Computed values

Ga1 Sc1 Y1(100) slab in P4/nmm, 12.7 Å thick film
functional: DFT-LDA
work function: 3.29 eV

Y2Sc5InN8 in R3m, C substituting for N (site 3 of 8), 1 in 24
functional: r²SCAN
remark: doubtful
largest on-site spin moment: 0.559 μ_B

Nb3 Ta1 W4 in Pmmm, substitutional molybdenum impurity at the tungsten site (next to 8 Nb), with 6.25% molybdenum
functional: GGA-PBEsol
density of states within about 0.4 eV of the Fermi energy: 0.728 states/eV per atom

Ag1 Cu6 Ni1 in Pm, neutral boron in an interstitial position, 32-atom supercell, elemental reference states
functional: r²SCAN
ΔEf: 0.85 eV

O7 Sr2 Ta2(110) slab in C2/m, 5.6 Å thick film
functional: HSE12s+SOC
theoretical minimum direct energy gap: 5.482 eV
experimental value: bulk O7 Sr2 Ta2 (Cmcm): band gap = 4.5 eV

ilmenite-type ZnTiO3 in R-3
functional: GGA-PBEsol
theoretical minimum direct energy gap: 3.092 eV
experimental value: band gap = 3.06 eV

Ir1 O4 Ru1 in I4_1md, neutral ruthenium vacancy, supercell of 24 atoms
functional: OFR2
density of states within about 0.4 eV of the Fermi energy: 0.549 states/eV per atom

C6 Hf6 Mo1 N2 Ti1 in Imm2
functional: r²SCAN
atomic volume: 11.7 A^3/atom